DFT results

Rb3NaTiO4 [P21/c] / r2SCAN / mean Bader basin volume V_Bader of Rb 25.9 Å3 / mean Bader basin volume V_Bader of Na 9.1 Å3 / mean Bader basin volume V_Bader of Ti 8.4 Å3 / mean Bader basin volume V_Bader of O 19.2 Å3
K2CaNpTe4 [P2/m] / r2SCAN+rVV10 / separation of the two highest valence bands in the VBM spin channel 0.04 eV
Ba3PdIn3Sn2 [P-62m], Mössbauer signal from 119Sn nuclei / r2SCAN / chemical isomer shift of tin relative to SnO2 or CaSnO3 2.19 mm/s / electric quadrupole splitting at the tin nucleus 2.56 mm/s / EFG tensor eigenvalue V_zz for Sn -30.9 ×10²¹ V/m² / EFG asymmetry (Sn) 0.00
YRe4Si2 [P42/mnm] / r2SCAN / occupation n_4d per Y atom 2.2 / barycentre of the filled part of the Y 4d band referenced to the Fermi energy -2.87 eV / occupation n_5d per Re atom 6.0 / barycentre of the filled part of the Re 5d band referenced to the Fermi energy -3.08 eV / occupation n_3p per Si atom 2.9 / barycentre of the filled part of the Si 3p band referenced to the Fermi energy -4.12 eV
KCuC2 [P42/mmc] / r2SCAN / density-of-states mass of conduction electrons 0.42 m0 / N_c at 300 K 6.7e+18 per cm³ / gap to the next-higher conduction band 0.03 eV / effective mass of holes 1.5 m0 / hole DOS effective mass 8.7 m0 / 300 K effective density of valence-band states N_V 6.4e+20 per cm³
Sr2Ca3Mg4 [P-3m1] / r2SCAN / modulus of rigidity 9.6 GPa / Young's modulus E 25.2 GPa / Poisson's ratio (μ) 0.31 / volumetric mass density 2.05 g/cc / hydrostatic bulk modulus 22.0 GPa / universal elastic anisotropy index 6.8
CuFeAsO6 [C2/c] / r2SCAN+U / elastic tensor component C44 36.5 GPa / elastic tensor component C55 45.1 GPa / elastic tensor component C66 94.6 GPa / elastic tensor component C15 42.1 GPa / elastic tensor component C25 2.6 GPa / elastic tensor component C35 43.6 GPa
Cs2AtBr7 [I4/mmm] / r2SCAN+rVV10 / mean Bader basin volume V_Bader of Cs 46.5 Å3 / mean Bader basin volume V_Bader of At 28.2 Å3 / mean Bader basin volume V_Bader of Br 40.8 Å3
Rb2PtAuO4 [Amm2] / HSE06 / calculated minimum direct energy gap 1.75 eV
SrLaCuSe2S [Cmcm] / r2SCAN+rVV10 / atomic volume 24.8 Å³/atom
YScO2 [R-3m] / r2SCAN / EFG tensor eigenvalue V_zz for Y 10.0 ×10²¹ V/m² / EFG asymmetry (Y) 0.00 / EFG tensor eigenvalue V_zz for Sc -14.9 ×10²¹ V/m² / EFG asymmetry (Sc) 0.00 / absolute value of the nuclear quadrupole coupling constant of scandium 79.5 MHz / highest-frequency Sc NQR line 17.0 MHz
Y2Ir5GeB2 [P4/mbm] / r2SCAN / D(E_F) with spin-orbit interaction 0.23 per eV per atom
VMoP2 [Imm2] / r2SCAN / occupation n_3d per V atom 4.1 / barycentre of the filled part of the V 3d band referenced to the Fermi energy -2.51 eV / occupation n_4d per Mo atom 5.5 / barycentre of the filled part of the Mo 4d band referenced to the Fermi energy -3.35 eV / occupation n_3p per P atom 3.5 / barycentre of the filled part of the P 3p band referenced to the Fermi energy -4.62 eV
FrS3 [P-1] / r2SCAN+rVV10 / average net Bader charge per Fr atom 0.83 e / average net Bader charge per S atom -0.28 e
rocksalt cadmium telluride / r2SCAN+rVV10 / Re(ε) at 633 nm 18 / Im(ε) at 633 nm 2.7
Y3SnS2 [P-3m1] / r2SCAN / atomic volume 23.8 Å³/atom
Hf2RhPt [Cmcm] / r2SCAN / bare Drude plasma energy 4.05 eV / minimum unscreened ħω_p over polarizations 1.83 eV / first (lowest) plasmon energy 14.73 eV / α_s (opaque sample) 46 % / light transmittance τ_v of a 10 nm layer 27 % / width of the photon-energy range with hyperbolic dispersion 0.09 eV
BaBiF6 [R-3m] / r2SCAN / calculated energy gap 0.35 eV
Cr3NiIr4 [I4/mmm] / r2SCAN / EFG tensor eigenvalue V_zz for Ni -0.87 ×10²¹ V/m² / EFG asymmetry (Ni) 0.00 / absolute value of the nuclear quadrupole coupling constant of nickel 3.41 MHz / highest-frequency Ni NQR line 1.70 MHz
Sc4Ru5Sn [P4/mmm], Mössbauer signal from 119Sn nuclei / r2SCAN / chemical isomer shift of tin relative to SnO2 or CaSnO3 1.29 mm/s / electric quadrupole splitting at the tin nucleus 0.62 mm/s / EFG tensor eigenvalue V_zz for Sn -7.43 ×10²¹ V/m² / EFG asymmetry (Sn) 0.00
BaCu2P2Se6 [P-1] / r2SCAN+rVV10 / elastic tensor component C24 -1.7 GPa / elastic tensor component C25 4.8 GPa / elastic tensor component C26 -9.0 GPa / elastic tensor component C34 13.4 GPa / elastic tensor component C35 -2.9 GPa / elastic tensor component C36 -0.3 GPa
Cr3RuIr4 [Pmma] / r2SCAN / Cr-3d N(E_F) per eV per Cr atom 0.69 / Ru-4d N(E_F) per eV per Ru atom 0.50 / Ir-5d N(E_F) per eV per Ir atom 0.50
TiRu4Ga3 [I4/mmm] / r2SCAN / occupation n_4p per Ga atom 2.1 / barycentre of the filled part of the Ga 4p band referenced to the Fermi energy -3.67 eV
MoRh4Pt3 [I4/mmm] / r2SCAN / bulk modulus K 277 GPa